Crystal, Symmetry, Functional, "Spin polarisation of the current, negative for the minority spin [%]", Lowest plasma frequency of any direction [eV], Highest plasma frequency of any direction [eV], Resistivity times mean free path [10⁻¹⁶ Ω m²], "Resistivity times mean free path, along the best axis [10⁻¹⁶ Ω m²]", "Resistivity times mean free path, along the worst axis [10⁻¹⁶ Ω m²]"
BSZr₂ MAX phase, -, DFT (r2SCAN), 0.00, 1.67, 4.86, 15.5, 10.9, 93.7
C54 TiSi2, Fddd, DFT (r2SCAN), 0.00, 5.12, 5.46, 12.1, 10.7, 13.8
Ag₃InRb₂, No. 51, DFT (r2SCAN), 0.00, 2.03, 2.29, 69.2, 62.1, 79.3
Ag₂In₃, No. 164, DFT (r2SCAN), 0.00, 7.27, 7.48, 11.5, 11.0, 11.7